Sc4Se2TeS3, two-dimensional crystal by PBEsol → mixing energy relative to isostructural Sc2SeTe2 and Sc2SeS2 sheets 4.318 meV per atom